DFT results

ordered AgInSe1.25S0.75 [P1] (ε_biax = +2% in the (001) plane) was studied in GW (G₀W₀@r2SCAN), where its computed band gap equals 0.94 eV.